Crystal	Space group	System	Theory	Remark	Result
monoclinic In₆AgNi₂Pd	No. 6	-	SevenNet-0 (machine-learned potential)	-	minimum optical phonon frequency ω_min at the Γ point (imaginary modes negative) 33.62 cm^-1
monoclinic PbTl₂Br₄	No. 12	-	PET-MAD-S 1.6 (machine-learned potential)	-	minimum optical phonon frequency ω_min at the Γ point (imaginary modes negative) 25.48 cm^-1
tetragonal Ir₈Re	No. 139	-	PET-OMat-S (machine-learned potential)	-	minimum optical phonon frequency ω_min at the Γ point (imaginary modes negative) 102.7 cm^-1
RhCoCdAl	F-43m	-	r²SCAN	doubtful: the cells may be in different spin or electronic states, so their differences needn't come from the stated change	minimum optical phonon frequency ω_min at the Γ point (imaginary modes negative) 190.1 cm^-1
YLuLa2O6	P-3m1	-	PBEsol	-	minimum optical phonon frequency ω_min at the Γ point (imaginary modes negative) -43.94 cm^-1; strong-absorption onset (α = 10 μm⁻¹) 4.302 eV; reflectance R at λ = 589 nm 15.36 %; refractive index n (λ = 589 nm) 2.289; optical extinction coefficient at a wavelength of 589 nm 0.017; refractive index n (λ = 193 nm) 2.252
trigonal AlInB₂N₄	No. 156	-	LDA	-	minimum optical phonon frequency ω_min at the Γ point (imaginary modes negative) 83.37 cm^-1
orthorhombic CuAgNi₄	No. 38	-	EAM (force field)	-	minimum optical phonon frequency ω_min at the Γ point (imaginary modes negative) 97.31 cm^-1
VSiP	P4/nmm	-	SevenNet-l3i5 (machine-learned potential)	-	minimum optical phonon frequency ω_min at the Γ point (imaginary modes negative) 72.97 cm^-1
CrPt12	Im-3	-	SevenNet-l3i5 (machine-learned potential)	not the ground state	minimum optical phonon frequency ω_min at the Γ point (imaginary modes negative) 72.46 cm^-1
tetragonal Fe₂RuPb₃O₉	No. 123	-	SevenNet-0 (machine-learned potential)	-	minimum optical phonon frequency ω_min at the Γ point (imaginary modes negative) -90.52 cm^-1
tetragonal Au₅AgP	No. 123	-	PET-OMat-S (machine-learned potential)	-	minimum optical phonon frequency ω_min at the Γ point (imaginary modes negative) 47.53 cm^-1
CaMgMnGa2	P4/mmm	-	PET-OMat-S (machine-learned potential)	-	minimum optical phonon frequency ω_min at the Γ point (imaginary modes negative) -27.10 cm^-1
Ta2CoNiSi2	R-3m	-	PET-OMat-S (machine-learned potential)	-	minimum optical phonon frequency ω_min at the Γ point (imaginary modes negative) 121.5 cm^-1
tetragonal Cu₅Nb₃Ti₂	No. 123	-	PET-OMat-S (machine-learned potential)	-	minimum optical phonon frequency ω_min at the Γ point (imaginary modes negative) 52.13 cm^-1
VMoB	Cmcm	-	PET-OMat-S (machine-learned potential)	-	minimum optical phonon frequency ω_min at the Γ point (imaginary modes negative) 157.3 cm^-1
hexagonal In₃PtPd₂Ta₃	No. 189	-	PBEsol	-	minimum optical phonon frequency ω_min at the Γ point (imaginary modes negative) 55.58 cm^-1
tetragonal PtPd₂Yb	No. 123	-	SevenNet-0 (machine-learned potential)	-	minimum optical phonon frequency ω_min at the Γ point (imaginary modes negative) 71.02 cm^-1
monoclinic CdSr₂O₂I₂	No. 12	-	rVV10	-	minimum optical phonon frequency ω_min at the Γ point (imaginary modes negative) 53.25 cm^-1
rhombohedral FeTi₂LaO₆	No. 146	-	PET-OMat-S (machine-learned potential)	-	minimum optical phonon frequency ω_min at the Γ point (imaginary modes negative) 93.10 cm^-1
tetragonal Ag₂Nb₅	No. 139	-	PET-OMat-S (machine-learned potential)	-	minimum optical phonon frequency ω_min at the Γ point (imaginary modes negative) 44.48 cm^-1
cubic GaFeMnMo	No. 216	-	vdW-DF-C09	-	minimum optical phonon frequency ω_min at the Γ point (imaginary modes negative) 180.7 cm^-1
tetragonal Al₆Ni₄CoIr	No. 107	-	PET-OMat-S (machine-learned potential)	-	minimum optical phonon frequency ω_min at the Γ point (imaginary modes negative) 114.5 cm^-1
tetragonal TlLi₂AsS₄	No. 121	-	PBEsol	-	minimum optical phonon frequency ω_min at the Γ point (imaginary modes negative) 49.85 cm^-1; mean electronic dielectric constant ε∞ 6.767; strong-absorption onset (α = 10 μm⁻¹) 2.603 eV; reflectance R at λ = 589 nm 25.62 %; refractive index n (λ = 589 nm) 3.024; optical extinction coefficient at a wavelength of 589 nm 0.261
monoclinic C₆H₄S₄	No. 14	at a pressure of 1.5 GPa	PET-MAD-S 1.6+D3(BJ) (machine-learned potential)	-	minimum optical phonon frequency ω_min at the Γ point (imaginary modes negative) -32.11 cm^-1
hexagonal Au₅Mo	No. 189	-	EAM (force field)	-	minimum optical phonon frequency ω_min at the Γ point (imaginary modes negative) 49.54 cm^-1
trigonal Co₂MoTi₃	No. 164	-	PET-OMat-S (machine-learned potential)	-	minimum optical phonon frequency ω_min at the Γ point (imaginary modes negative) 187.8 cm^-1
cubic Rh₂₁B₆Sn₂	No. 225	-	MACE-MPA-0 (machine-learned potential)	-	minimum optical phonon frequency ω_min at the Γ point (imaginary modes negative) 49.80 cm^-1
Ti5Au	P4/mmm	-	PET-OMat-S (machine-learned potential)	-	minimum optical phonon frequency ω_min at the Γ point (imaginary modes negative) 74.58 cm^-1
monoclinic ZrGeO₄	No. 8	-	rigid-ion Morse (force field)	-	minimum optical phonon frequency ω_min at the Γ point (imaginary modes negative) -68.89 cm^-1
orthorhombic Ni₁₄CoFe	No. 38	-	MACE-MPA-0 (machine-learned potential)	-	minimum optical phonon frequency ω_min at the Γ point (imaginary modes negative) 100.2 cm^-1
tetragonal Mg₄SrBa₃	No. 123	-	SevenNet-l3i5 (machine-learned potential)	-	minimum optical phonon frequency ω_min at the Γ point (imaginary modes negative) 36.66 cm^-1
PbSi5Ge6	C222	-	GFN1-xTB (tight binding)	-	minimum optical phonon frequency ω_min at the Γ point (imaginary modes negative) 43.08 cm^-1